Simulation summary

formula, system, functional, remark, result
a shorted capacitor of polar (Pca21) Hf0.5Zr0.5O2 (001) between Cu(110) electrodes, "8 cation planes thick, ordered alloy, fcc Cu strained to fit the film, abrupt single-domain model, polarization counted from cubic fluorite", r2SCAN+rVV10, this method missed its lab check; includes any change in the interface's bonding, "ferroelectric modulation of the electron barrier height (polarisation away from minus towards the electrode) -0.14 eV; electron barrier for polarization away from the electrode minus that for polarization toward it, with the difference scaled to a thick film -0.13 eV; effective screening length λ_eff -0.011 Å"
polar orthorhombic ZrO2(111) thin film (space group Pca2_1) with silicon-terminated NiSi2(111) top and bottom electrodes shorted together, "6 cation planes in the film, lattice mismatch taken up by straining the CaF2-type NiSi2, sharp-interface monodomain model, polarization relative to the cubic fluorite parent", RPBE on r2SCAN+rVV10 geometries, the same calculation in r2SCAN+rVV10 missed its lab check; the electrode is strained by up to 5.6%; includes any change in the interface's bonding, ferroelectric modulation of the electron barrier height (polarisation away from minus towards the electrode) -0.36 eV
tetragonal BaTiO3(001) film (space group P4mm) between two short-circuited RuO2-terminated SrRuO3(001) electrodes, "17 cation planes thick, ending in BaO, cubic perovskite SrRuO3 strained to fit the film, abrupt single-domain model, with Sr in place of all the outermost cations at its top interface, at the bottom electrode", PBEsol with a finer k-mesh on r2SCAN+rVV10 geometries, the same calculation in r2SCAN+rVV10 missed its lab check; sensitive to spin; a band edge may be pinned at the Fermi level; includes any change in the interface's bonding, ferroelectric modulation of the electron barrier height (polarisation away from minus towards the electrode) 0.67 eV
tetragonal (P4mm) BaTiO3(001) sandwiched between short-circuited Ir(001) electrodes, "17 cation planes thick, ending in TiO2, fcc Ir strained to fit the film, abrupt single-domain model", LDA on r2SCAN+rVV10 geometries, "the same calculation in r2SCAN+rVV10 missed its lab check; carriers spilled into the film in r2SCAN+rVV10, so barriers and fields reflect a pinned band edge, not the interface; includes any change in the interface's bonding", ferroelectric modulation of the electron barrier height (polarisation away from minus towards the electrode) 0.57 eV
a shorted capacitor of tetragonal (P4mm) PbTiO3 (001) between SrO-ended SrRuO3(001) electrodes, "17 cation planes thick, ending in TiO2, cubic perovskite SrRuO3 strained to fit the film, abrupt single-domain model, with Hf in place of all the outermost cations at its top interface, at the bottom electrode", RPBE on r2SCAN+rVV10 geometries, "the same calculation in r2SCAN+rVV10 missed its lab check; sensitive to spin; a band edge is near the Fermi level in r2SCAN+rVV10, so carriers may spill into the film; carriers spilled into the film in r2SCAN+rVV10, so barriers and fields reflect a pinned band edge, not the interface; includes any change in the interface's bonding", ferroelectric modulation of the electron barrier height (polarisation away from minus towards the electrode) 1.72 eV
a shorted capacitor of tetragonal (P4mm) PbTiO3 (001) between V(001) electrodes, "17 cation planes thick, ending in TiO2, bcc V strained to fit the film, abrupt single-domain model", spin-polarized r2SCAN+rVV10 on geometries relaxed without spin, "the same calculation in r2SCAN+rVV10 missed its lab check; the electrode is strained by up to 7.9%; sensitive to the k-mesh; carriers spilled into the film in r2SCAN+rVV10, so barriers and fields reflect a pinned band edge, not the interface; includes any change in the interface's bonding", ferroelectric modulation of the electron barrier height (polarisation away from minus towards the electrode) 0.23 eV
shorted MFM capacitor with a Pca21 HfO2(001) ferroelectric layer and LaNiO3(001) electrodes (LaO termination), "8 cation planes thick, cubic perovskite LaNiO3 strained to fit the film, abrupt single-domain model, polarization counted from cubic fluorite", LDA on r2SCAN+rVV10 geometries, the same calculation in r2SCAN+rVV10 missed its lab check; the electrode is strained by up to 6.6%; an electrode reconstructed; includes any change in the interface's bonding, ferroelectric modulation of the electron barrier height (polarisation away from minus towards the electrode) 0.30 eV
"Ru/o-Hf0.5Zr0.5O2/Ru stack in short circuit ((111)-oriented Pca2_1 film, (0001)-oriented metal)", "6 cation planes thick, ordered alloy, hcp Ru strained to fit the film, abrupt single-domain model, polarization counted from cubic fluorite, with 1/2 F added for each outermost cation at its top interface, at the top electrode", r2SCAN+rVV10, this method missed its lab check; includes any change in the interface's bonding, "ferroelectric modulation of the electron barrier height (polarisation away from minus towards the electrode) -0.39 eV; electron barrier for polarization away from the electrode minus that for polarization toward it, with the difference scaled to a thick film -0.34 eV; effective screening length λ_eff -0.047 Å"
ferroelectric o-phase (Pca21) Hf0.5Zr0.5O2 (001) layer between two grounded B-terminated TiB2 (0001) contacts, "thickness = 8 cation planes, ordered alloy configuration, misfit strain applied to the AlB2-type TiB2 electrodes, abrupt interfaces and a single domain assumed, polarization w.r.t. nonpolar cubic fluorite", r2SCAN+rVV10, this method missed its lab check; includes any change in the interface's bonding, "ferroelectric modulation of the electron barrier height (polarisation away from minus towards the electrode) -0.63 eV; electron barrier for polarization away from the electrode minus that for polarization toward it, with the difference scaled to a thick film -0.51 eV; effective screening length λ_eff -0.042 Å"
tetragonal (P4mm) BaTiO3(001) sandwiched between short-circuited Pt(001) electrodes, "21 cation planes thick, ending in BaO, fcc Pt strained to fit the film, abrupt single-domain model", LDA on r2SCAN+rVV10 geometries, the same calculation in r2SCAN+rVV10 missed its lab check; includes any change in the interface's bonding, ferroelectric modulation of the electron barrier height (polarisation away from minus towards the electrode) -0.36 eV
ferroelectric o-phase (Pca21) ZrO2 (001) layer between two grounded N-terminated WN (0001) contacts, "8-cation-layer monodomain film, abrupt interfaces, NiAs-type WN electrodes strained to match, cubic fluorite as the polarization reference", PBEsol on r2SCAN+rVV10 geometries, the same calculation in r2SCAN+rVV10 missed its lab check; the electrode is strained by up to 6.8%; an electrode reconstructed; includes any change in the interface's bonding, ferroelectric modulation of the electron barrier height (polarisation away from minus towards the electrode) -1.53 eV
short-circuited Al(111)/wurtzite Al0.67Sc0.33N(0001)/Al(111) capacitor, "8 cation planes thick, ordered alloy with zigzag chains of the rarer cation, fcc Al strained to fit the film, abrupt single-domain model, with 1 N removed and 1 O added for each outermost cation at its top interface, at the top electrode", PBEsol with a finer k-mesh on r2SCAN+rVV10 geometries, "the same calculation in r2SCAN+rVV10 missed its lab check; an electrode reconstructed; carriers spilled into the film in r2SCAN+rVV10, so barriers and fields reflect a pinned band edge, not the interface; includes any change in the interface's bonding", ferroelectric modulation of the electron barrier height (polarisation away from minus towards the electrode) 0.87 eV